Calculated properties

Calculations on InGaNAs [R3m] with r2SCAN yield a mean atomic volume of 19.0 Å³/atom. With SCAN, we obtain for Li2GeS3 [Cc] (remark: doubtful) a hole effective mass (harmonic mean over directions) of 0.858 m_e. Calculations on PdAu [R-3m] (+0.5% biaxial strain in the (0001) plane) with EAM (force field) yield a mean atomic volume of 15.9 Å³/atom. With PET-OMat-S (machine-learned potential), we obtain for TaCrP8 [C2] a mean atomic volume of 16.1 Å³/atom.